Q: What does ωB97M-V/C-PCM//B3LYP-D4 give for H3PO4-mediated Si–N bond cleavage in the Si(NH2)(OH)2-NH2 cluster model of SiN_x in water (1 M etchant, 3 more waters treated explicitly, associative channel) (remark: this method missed its lab check)?
A: The Gibbs free energy of the second intermediate (adduct) relative to the separated reactants at 25 °C is -21.9 kJ mol⁻¹ and the G(INT3, adduct) − G(separated reactants) at 25 °C is -59.7 kJ mol⁻¹.

Task: estimate the PBE0-D3(BJ)/SMD//B3LYP-D4 result for HF attack on an Al(OH)2(H2O)-SbH2 cluster representing AlSb with Al–Sb bond rupture in aqueous medium (extra explicit waters: 3, etchant: 1 M, path: new group binds to the metal first) (remark: this method missed its lab check; includes the metal's uptake of water; the metal may hold too few waters).
Answer: Gibbs energy of the second intermediate relative to the separated reactants (with the bond broken and a new group other than water on the metal, 25 °C) -41.5 kJ/mol and ΔG‡ for H transfer via TS3 measured from the separated reactants at 25 °C -34.8 kJ mol⁻¹

Task: estimate the DLPNO-CCSD(T)/CBS//B3LYP-D4 plus ωB97M-V/SMD solvation result for the aqueous cleavage of the Si-N bond of Si(NHSiH3)2F-NHSiH3 (a cluster model of silicon nitride) by HF with H3O⁺ (3 further explicit waters, etchant at 1 mol/L, its parts already together, associative path) (remark: this method missed its lab check).
Answer: Gibbs free energy of the second intermediate (adduct) relative to the separated reactants at 25 °C -28.6 kJ mol⁻¹

Q: What does LC-ωPBE-D3(BJ)/SMD//B3LYP-D4 give for the aqueous-phase reaction of Si(OH)F2-OH with F⁻ that breaks the Si–O bond (1 M etchant, 3 more waters treated explicitly, associative channel) (remark: this method missed its lab check)?
A: The Gibbs free energy of the second intermediate (adduct) relative to the separated reactants at 25 °C is 73.2 kJ mol⁻¹ and the ΔG of the product complex vs. separated reactants (25 °C) is 25.4 kJ mol⁻¹.